First-principles data

With GGA-PBEsol, we obtain for cubic Mg2Ir6B (Fm-3m, #225) (wavelength: 633, thickness: 10) a mean absorption of a small sphere in water from 400 to 700 nm of 16.3 μm² per μm³, a mean absorption of a small sphere in water from 700 to 1350 nm of 4.2 μm² per μm³ and a mean ε2 of the transitions between bands from 800 to 2500 nm of 57.8.